DFT results

GGA-PBE run on GeSiTi2 (C2/m) finished: average DOS within approximately ±0.2 eV of the Fermi level = 0.532 states/eV per atom, ⟨v_F⟩ = 3.401 10⁵ m/s
GGA-PBEsol run on B1 CdSe(001), film 17.0 angstroms in thickness (remark: doubtful) finished: average DOS within approximately ±0.2 eV of the Fermi level = 0.200 states/eV per atom
vdW-DF run on AuAg (R-3m), (11-20) surface, 7.2 Å film finished: average DOS within approximately ±0.2 eV of the Fermi level = 0.309 states/eV per atom
GGA-PBE run on Ge3IrLa (I4mm) finished: average DOS within approximately ±0.2 eV of the Fermi level = 0.314 states/eV per atom
GGA-PBEsol run on L12 Co3Ta(111), film 6.2 angstroms in thickness finished: average DOS within approximately ±0.2 eV of the Fermi level = 1.767 states/eV per atom
GGA-PBE run on B2 AlNi (Pm-3m) finished: average DOS within approximately ±0.2 eV of the Fermi level = 0.426 states/eV per atom, ⟨v_F⟩ = 6.890 10⁵ m/s
GGA-PBE run on MoW(100) (Cmmm), film 6.4 angstroms in thickness finished: average DOS within approximately ±0.2 eV of the Fermi level = 1.256 states/eV per atom
GGA-PBEsol run on rhombohedral Bi (remark: doubtful) finished: average DOS within approximately ±0.2 eV of the Fermi level = 0.074 states/eV per atom
GGA-PBE run on C2La, (001)-oriented film, roughly 13 Å in thickness, outermost C sites occupied by I finished: average DOS within approximately ±0.2 eV of the Fermi level = 0.306 states/eV per atom
GGA-PBE run on B2 CoFe (Pm-3m), (110) surface, 9.9 Å film finished: average DOS within approximately ±0.2 eV of the Fermi level = 0.588 states/eV per atom, near-E_F spin polarization = -51.46 %, maximum atom-resolved spin moment = 2.922 μB
GGA-PBE run on alpha′-Ag3In (Pm-3m), (111) surface, 14.7 Å film (remark: doubtful) finished: average DOS within approximately ±0.2 eV of the Fermi level = 0.448 states/eV per atom
LDA run on L12 Pt3Ti(111) (Pm-3m), film 6.8 angstroms in thickness finished: average DOS within approximately ±0.2 eV of the Fermi level = 0.661 states/eV per atom
GGA-PBE run on CCr2O(11-20) (P-6m2), film 4.1 angstroms in thickness (remark: doubtful) finished: average DOS within approximately ±0.2 eV of the Fermi level = 1.010 states/eV per atom
rev-vdW-DF2 run on Bi2I2MnP2 (R-3m), 2D form, 2-layer stack (remark: doubtful) finished: average DOS within approximately ±0.2 eV of the Fermi level = 0.146 states/eV per atom, near-E_F spin polarization = -13.99 %
optB86b-vdW run on GeSi3Sn2 (Imm2) finished: average DOS within approximately ±0.2 eV of the Fermi level = 0.070 states/eV per atom
GGA-PBE run on gamma-CuTi(001), film 17.8 angstroms in thickness finished: average DOS within approximately ±0.2 eV of the Fermi level = 0.960 states/eV per atom
revPBE run on Si4TiZr(010) (Amm2), film 7.2 angstroms in thickness finished: average DOS within approximately ±0.2 eV of the Fermi level = 0.621 states/eV per atom
r2SCAN+D3(BJ)-ATM+SOC run on HfSi2, (110)-oriented film, roughly 11 Å in thickness, outermost Hf sites occupied by Nb finished: average DOS within approximately ±0.2 eV of the Fermi level = 0.413 states/eV per atom
GGA-PBE run on TiAl2 (Cmcm), (001) surface, 5.6 Å film finished: average DOS within approximately ±0.2 eV of the Fermi level = 0.751 states/eV per atom
GGA-PBEsol run on NiO2Sr (Cmcm) finished: average DOS within approximately ±0.2 eV of the Fermi level = 0.413 states/eV per atom, near-E_F spin polarization = -35.38 %, maximum atom-resolved spin moment = 0.314 μB
r²SCAN run on TaW2 (Fmmm), (001) surface, 13.5 Å film finished: average DOS within approximately ±0.2 eV of the Fermi level = 0.576 states/eV per atom
GGA-PBE run on CSTa2(11-20) (R-3m), film 14.6 angstroms in thickness finished: average DOS within approximately ±0.2 eV of the Fermi level = 0.418 states/eV per atom
GGA-PBEsol run on Ti4NbRu5 (P4/m), (101) surface, 11.2 Å film finished: average DOS within approximately ±0.2 eV of the Fermi level = 0.677 states/eV per atom
GGA-PBE run on Ta, (110) film, about 14 Å thick finished: average DOS within approximately ±0.2 eV of the Fermi level = 1.272 states/eV per atom